First-principles data

Within DFT (r2SCAN), the (112) surface of UAu2Al2 (space group P4/nmm) (remark: on (112), with the saddle 0.13 eV below the gas) is found to have a r2SCAN activation energy for NH3 dissociation from the gas phase of 0.00 eV.
Within G₀W₀@r2SCAN (with r2SCAN's spin-orbit coupling added), GaInAs2 (space group No. 33) is found to have a theoretical smallest direct gap from G0W0 with spin-orbit coupling of 0.66 eV and a theoretical E_g,dir − E_g (G0W0+SOC) of 0.00 eV.
calcium oxide (CaO) was studied in hybrid DFT (HSE06) (remark: or more), where its smallest HSE06-calculated vertical energy difference between the electron band and the next band near the CB edge equals 3 eV.
Within DFT (r2SCAN), Hf4CN (space group P-3m1) (remark: the magnetic order is undecided) is found to have a total magnetic moment per atom of 0.1 Bohr magnetons per atom.
BeGeTeO6 (space group No. 102) was studied in r2SCAN+rVV10, where its DOS effective mass of electrons m_de equals 0.36 m_0, its DOS effective mass m_d* for holes equals 1.31 m_0, its smallest vertical gap to the next band up among states near the conduction band edge equals 1.38 eV, its smallest principal value of the conduction-band effective mass tensor equals 0.34 m_0, its largest principal value of the conduction-band effective mass tensor equals 0.39 m_0 and its energy separation between the CBM and the opposite-spin conduction band edge equals 0.00 eV.
inverse spinel copper(II) gallate (space group No. 91) was studied in hybrid DFT (HSE06), where its total magnetic moment per atom equals 0.0 Bohr magnetons per atom.
Cu12K3RbSe8 (space group No. 166) was studied in hybrid DFT (HSE06), where its theoretical minimum direct band gap equals 2.03 eV.
Zr4Ca3SrO12 (space group No. 146) was studied in DFT (r2SCAN), where its total magnetic moment per atom equals 0.0 Bohr magnetons per atom.